First-principles data

According to r²SCAN+rVV10, the reaction C6H6N* + H* → aniline at a full inhibitor layer of aniline (bound by aniline + NH2* → C6H6N* + NH3; 3.8 per nm²) on monoclinic HfO2(001) (aminated, bridging NH2: 3.8 nm⁻², bridging OH: 3.8 nm⁻²) (1.06 nm² periodic slab model) (remark: the slab has a lower form) has a transition-state Bader charge of the reacting O atom of -1.32 e, a transition-state Bader charge of the reacting H atom of 0.58 e and a transition-state Bader charge of the reacting N atom of -1.36 e.